{"formula": "vacant O site near the interface of orthorhombic-phase HfO2(100) on amorphous SiO2", "case": "a-SiO2 side, 4.4 Å from interface 1, site with 2 Si nearest neighbors", "xc": "HSE06", "remark": "one site in one model; a metastable level; not converged with the cell's size; this method missed its lab check", "Fermi energy, from the orthorhombic HfO2 VBM, at which charge states +2 and +1 are equally stable [eV]": 4.25, "depth of the (+2/+1) trap level below the conduction band edge of orthorhombic HfO2 [eV]": 1.78, "+2/+1 trap level above the valence band edge of amorphous SiO2 [eV]": 4.74, "(+2/+1) charge transition level below the CBM of amorphous SiO2 [eV]": 2.73}